Calculated properties

In2TeSe in P4mm
functional: HSE06
elastic Debye temperature θ<sub>D</sub>: 176.4 K

Mg3TaN3 in Cmcm, +1% biaxial strain in the (100) plane
functional: r2SCAN
cell length a: 7.748 Å
unit cell dimension b: 10.70 Å
cell length c: 4.470 Å
ρ<sub>calc</sub>: 5.301 g/cm³
average distance from each atom to its closest neighbor: 2.021 Å
shortest bond length from N to its first coordination sphere: 1.915 Å

SnPb<sub>2</sub>S<sub>2</sub>I<sub>2</sub> in #12
functional: SCAN+rVV10
formation energy per atom: -0.66 eV/atom

CuNiSb2 in P-3m1
functional: PBEsol+DMFT
maximum dynamically screened moment of a d shell in the paramagnetic state: 0.034 Bohr magnetons
largest equal-time local magnetic moment of any d shell: 0.957 Bohr magnetons
effective mass enhancement: 1.087

ordered Si<sub>0.5</sub>Ge<sub>0.5</sub> in #156, at a pressure of 6 GPa
functional: PBEsol
calculated band gap E<sub>g</sub>: 0.30 eV
measured: Si0.5Ge0.5 (alloy, amorphous): optical gap = 1.43 eV (film, hydrogenated a-Si,Ge:H, about 50 at.% Ge, magnetron sputtered, Tauc plot)

Zn<sub>6</sub>SeTe<sub>5</sub> in #25
functional: PET-MAD-S 1.6 (machine-learned potential)
lowest ω<sub>opt</sub>(Γ) (< 0 if imaginary): 38.70 1/cm
mean κ<sub>lat</sub> (T = 300 K): 13.53 W/(m·K)
mean phonon thermal conductivity κ<sub>ph</sub> at room temperature, excluding phonon-isotope scattering: 14.02 W/(m·K)

ordered CsSnBr<sub>0.25</sub>Cl<sub>2.75</sub> in #6
functional: r2SCAN
remark: doubtful
m<sub>h</sub>* (harmonic average over directions): 2.978 m_e

Ti<sub>2</sub>AuC in #166
functional: r2SCAN+SOC
average DOS within approximately ±0.2 eV of the Fermi level: 0.742 states/eV per atom
average band velocity magnitude at E<sub>F</sub>: 2.629 10⁵ m/s